Calculated properties

DFT-HSE06 gives the (100) surface of Li2BaSiTe4 [I-42m] (11.2 Å film) a mean NN distance of 2.703 Å, a vertical distance between the film's topmost and bottommost nuclei of 10.73 Å and a separation of the closest pair of atoms of 2.491 Å.